DFT results

TiTaCo3Cu in R3m, Zr substituting for Ti, 1 in 4
functional: PBEsol
ΔE_sub: 0.0 eV